Computed values

Na2Zn2Si2O7 [#40] by DFT-r2SCAN -> ε(0) 6.9
AgCuHgSiS4 [#82] by DFT-r2SCAN -> ε(0) 13.8